{"compound": "Sc5SiO5", "space_group": "C2/m", "system": "(110) surface, ending in half a plane of Sc over O", "method": "DFT (r2SCAN)", "outer atoms move out from slab middle (Sc) [Å]": -0.16}
{"compound": "altaite (PbTe)", "system": "lead vacancy", "method": "r2SCAN+rVV10 with HSE06 band edges", "remark": "further charges may be stable", "transition level above valence band (+2/-2) [eV]": 0.04, "transition level below conduction band (+2/-2) [eV]": 1.11}